First-principles data

crystal, space group, system, functional, remark, result
cubic indium, Pm-3m, -, DFT (PBE), -, density of states within about 0.2 eV of the Fermi level 0.567 states/eV per atom; mean Fermi velocity 12.97 10⁵ m/s
Sr2SnPbO6, P4/mmm, -, PW91, doubtful, density of states within about 0.2 eV of the Fermi level 0.047 states/eV per atom
orthorhombic La2PdSi6, Amm2, -, r2SCAN meta-GGA, -, density of states within about 0.2 eV of the Fermi level 0.328 states/eV per atom
Cu, Fm-3m, -1.5% biaxial strain in the (110) plane, DFT (PBE), -, "density of states within about 0.2 eV of the Fermi level 0.301 states/eV per atom; mean Fermi velocity 10.95 10⁵ m/s; mean in-plane stress, positive in tension -3.148 GPa"
CsCl-type ruthenium monosilicide, Pm-3m, -, revPBE, doubtful, density of states within about 0.2 eV of the Fermi level 0.125 states/eV per atom
SnPt2Te6, P-3m1, -2.4% uniaxial strain along [0001], PBE+D3(BJ), -, "density of states within about 0.2 eV of the Fermi level 0.443 states/eV per atom; energy relative to the unstrained cell 2.369 meV/atom; uniaxial stress, positive in tension -1.360 GPa"
orthorhombic HfZrTiN3, Imm2, -0.8% uniaxial deformation along [100], r2SCAN+rVV10, -, density of states within about 0.2 eV of the Fermi level 0.385 states/eV per atom
CsCl-type MgAu, -, -, DFT (PBE), -, density of states within about 0.2 eV of the Fermi level 0.273 states/eV per atom; mean Fermi velocity 13.04 10⁵ m/s
rhombohedral Fe4Co3, R3, -, DFT (PBE), -, density of states within about 0.2 eV of the Fermi level 1.011 states/eV per atom; spin polarisation near the Fermi level -59.83 %; largest spin moment on one atom 2.551 μB
cubic AuGa2, Fm-3m, -, r2SCAN meta-GGA, -, density of states within about 0.2 eV of the Fermi level 0.293 states/eV per atom; mean Fermi velocity 11.62 10⁵ m/s
Cr3Si-type Ti3Hg, -, -, WC, "doubtful: the average over energy may be far from the value at the Fermi level itself, and can even change the other way", density of states within about 0.2 eV of the Fermi level 0.895 states/eV per atom
tetragonal La2Sc2GeSi, I4mm, -, DFT (PBE), -, density of states within about 0.2 eV of the Fermi level 1.238 states/eV per atom
cubic Cu2CoSn, Fm-3m, -, TPSS, -, density of states within about 0.2 eV of the Fermi level 0.661 states/eV per atom; mean Fermi velocity 3.927 10⁵ m/s; spin polarisation near the Fermi level -49.54 %; largest spin moment on one atom 1.352 μB
orthorhombic KLaSi4, Pmmm, under biaxial strain of +3% in the (100) plane, DFT (PBE), -, "density of states within about 0.2 eV of the Fermi level 0.416 states/eV per atom; mean in-plane stress, positive in tension 1.846 GPa"
GeSiCSn, Pmm2, at 12 GPa, r2SCAN meta-GGA, -, density of states within about 0.2 eV of the Fermi level 0.218 states/eV per atom; mean Fermi velocity 9.388 10⁵ m/s
hexagonal Mn3Rh2Al3, P-6m2, -, DFT (PBE), -, density of states within about 0.2 eV of the Fermi level 0.714 states/eV per atom; spin polarisation near the Fermi level -19.77 %; largest spin moment on one atom 3.484 μB
orthorhombic Si2CGe, Pmn2_1, under biaxial strain of -2.25% in the (001) plane, DFT (PBE), -, "density of states within about 0.2 eV of the Fermi level 0.134 states/eV per atom; mean in-plane stress, positive in tension -4.667 GPa"
hcp magnesium metal, P6_3/mmc, under biaxial strain of -2.4% in the (11-20) plane, DFT (PBE), -, density of states within about 0.2 eV of the Fermi level 0.383 states/eV per atom
tetragonal La2CoAlO6, P4/mmm, "(100) biaxial strain, ε∥ = +2%, ε⊥ = 0", DFT (PBE), doubtful, density of states within about 0.2 eV of the Fermi level 0.234 states/eV per atom
tetragonal VWGe2Si2, P4/mmm, under biaxial strain of -2% in the (001) plane, r2SCAN meta-GGA, -, "density of states within about 0.2 eV of the Fermi level 0.310 states/eV per atom; energy relative to the unstrained cell 15.10 meV/atom; mean in-plane stress, positive in tension -8.829 GPa"
GeBi2Se4, R-3m, -, rev-vdW-DF2, -, density of states within about 0.2 eV of the Fermi level 0.445 states/eV per atom
trigonal Ge2Sn, P-3m1, -, DFT (PBE), -, density of states within about 0.2 eV of the Fermi level 0.157 states/eV per atom
hexagonal CuCd4As3, P-6m2, at 1.5 gigapascals, PBE+D3(BJ), -, density of states within about 0.2 eV of the Fermi level 0.315 states/eV per atom
cubic perovskite SrNbO3, -, -, rSCAN, -, density of states within about 0.2 eV of the Fermi level 0.248 states/eV per atom